DFT results

monoclinic In3Cu2Ca3 (C2/m); r2SCAN; volume 24.5 Å³ per atom
rhombohedral Bi2AuCa4 (R-3m); r2SCAN+rVV10; resistivity times mean free path along worst axis 31.6 ×10⁻¹⁶ Ω m²